Boltzmann equation in r2SCAN predicts that cubic ordered Cd0.75Zn0.25Se (#215) (temperature: 300) has an average lattice thermal conductivity at 300 K from the Boltzmann transport equation with r2SCAN of 5.58 W/(m·K), a lattice contribution to the thermal conductivity along the least conducting axis at 300 K, calculated by solving the BTE with the r²SCAN functional of 5.58 W/(m·K), a κ_L anisotropy (max/min) at 300 K from the r²SCAN phonon BTE of 1.00, an average frequency-normalised phonon broadening at 300 K at the r2SCAN level of 2.4 % and a proportion of κ_L due to wave-like phonon tunnelling at 300 K (Boltzmann equation, r2SCAN) of 2.91 %.
Boltzmann equation in r2SCAN+rVV10 predicts that tetragonal ZnBeSe2 (#115) (temperature: 300) has an average lattice thermal conductivity at 300 K from the Boltzmann transport equation with r2SCAN of 23.40 W/(m·K), a vdW-corrected r2SCAN phonon thermal conductivity κ_ph in the direction of poorest heat conduction at 300 K of 19.1 W/(m·K), a κ_L anisotropy (max/min) at 300 K from the r²SCAN phonon BTE of 1.34, a mean ratio of phonon line width to phonon frequency at 300 K (DFT-BTE, r2SCAN) of 0.50 % and a proportion of κ_L due to wave-like phonon tunnelling at 300 K (Boltzmann equation, r2SCAN) of 0.00 %.
Boltzmann equation in r2SCAN+rVV10 gives cubic magnesium telluride (#216) (temperature: 300) an average lattice thermal conductivity at 300 K from the Boltzmann transport equation with r2SCAN of 15.29 W/(m·K), a vdW-corrected r2SCAN phonon thermal conductivity κ_ph in the direction of poorest heat conduction at 300 K of 15.3 W/(m·K), a κ_L anisotropy (max/min) at 300 K from the r²SCAN phonon BTE of 1.00, a mean ratio of phonon line width to phonon frequency at 300 K (DFT-BTE, r2SCAN) of 0.83 % and a proportion of κ_L due to wave-like phonon tunnelling at 300 K (Boltzmann equation, r2SCAN) of 0.72 %.
Boltzmann equation in r2SCAN+rVV10 gives trigonal HgTe4 (#152) (temperature: 300) an average lattice thermal conductivity at 300 K from the Boltzmann transport equation with r2SCAN of 0.52 W/(m·K), a lattice contribution to the thermal conductivity along the least conducting axis at 300 K, calculated by solving the BTE with the r²SCAN functional of 0.48 W/(m·K), a κ_L anisotropy (max/min) at 300 K from the r²SCAN phonon BTE of 1.30, a mean ratio of phonon line width to phonon frequency at 300 K (DFT-BTE, r2SCAN) of 3.25 % and a proportion of κ_L due to wave-like phonon tunnelling at 300 K (Boltzmann equation, r2SCAN) of 17.25 %.
Boltzmann equation in r2SCAN predicts that rutile HfO2 (P42/mnm) (temperature: 300) has an average lattice thermal conductivity at 300 K from the Boltzmann transport equation with r2SCAN of 26.40 W/(m·K), a lattice contribution to the thermal conductivity along the least conducting axis at 300 K, calculated by solving the BTE with the r²SCAN functional of 22.38 W/(m·K), a κ_L anisotropy (max/min) at 300 K from the r²SCAN phonon BTE of 1.54, a mean ratio of phonon line width to phonon frequency at 300 K (DFT-BTE, r2SCAN) of 1.42 % and a proportion of κ_L due to wave-like phonon tunnelling at 300 K (Boltzmann equation, r2SCAN) of 0.80 %. In the lab, HfO2 (monoclinic, P21/c) shows a thermal conductivity of 1.14 W/(m K).
Boltzmann equation in r2SCAN predicts that Cu2CdSiTe4 (I-4) (temperature: 300) has an average lattice thermal conductivity at 300 K from the Boltzmann transport equation with r2SCAN of 3.49 W/(m·K), a lattice contribution to the thermal conductivity along the least conducting axis at 300 K, calculated by solving the BTE with the r²SCAN functional of 3.25 W/(m·K), a κ_L anisotropy (max/min) at 300 K from the r²SCAN phonon BTE of 1.11, a mean ratio of phonon line width to phonon frequency at 300 K (DFT-BTE, r2SCAN) of 1.63 % and a proportion of κ_L due to wave-like phonon tunnelling at 300 K (Boltzmann equation, r2SCAN) of 2.33 %.
Boltzmann equation in r2SCAN predicts that tetragonal ordered InAs0.5P0.5 (#122) (temperature: 300) has an average lattice thermal conductivity at 300 K from the Boltzmann transport equation with r2SCAN of 39.06 W/(m·K), a lattice contribution to the thermal conductivity along the least conducting axis at 300 K, calculated by solving the BTE with the r²SCAN functional of 38.42 W/(m·K), a κ_L anisotropy (max/min) at 300 K from the r²SCAN phonon BTE of 1.02, an average frequency-normalised phonon broadening at 300 K at the r2SCAN level of 0.8 % and a proportion of κ_L due to wave-like phonon tunnelling at 300 K (Boltzmann equation, r2SCAN) of 0.61 %.
Boltzmann equation in r2SCAN+rVV10 predicts that orthorhombic Cs2WSe4 (#62) (temperature: 300) has an average lattice thermal conductivity at 300 K from the Boltzmann transport equation with r2SCAN of 0.34 W/(m·K), a lattice contribution to the thermal conductivity along the least conducting axis at 300 K, calculated by solving the BTE with the r²SCAN functional of 0.28 W/(m·K), a κ_L anisotropy (max/min) at 300 K from the r²SCAN phonon BTE of 1.64, a mean phonon Γ/ω (r2SCAN+vdW, 300 K) of 4.9 % and a proportion of κ_lat due to interband phonon tunnelling at 300 K (r2SCAN with vdW interactions) of 27 %.